First-principles data

Crystal & Symmetry & System & Method & Direct–fundamental gap difference, PBEsol-1/2 with Sb 5p and Te 5p corrected [eV] \\
\hline
CdGaSbTe & R3m & shells: Sb 5p Te 5p & PBEsol-1/2 on Sb 5p and Te 5p & 0.00 \\